{"compound": "SnBa4Sb4", "space_group": "No. 137", "method": "r²SCAN+rVV10", "shortest Sn–Sb bond length [Å]": 2.83, "shortest Ba–Sn bond length [Å]": 3.50}
{"compound": "cristobalite-He II (HeSiO2)", "method": "r²SCAN", "per-atom electron population of the occupied Si(3p) states": 0.9, "occupied Si 3p band center relative to the valence band maximum [eV]": -4.90, "per-atom electron population of the occupied O(2p) states": 5.2, "occupied O 2p band center relative to the valence band maximum [eV]": -2.86}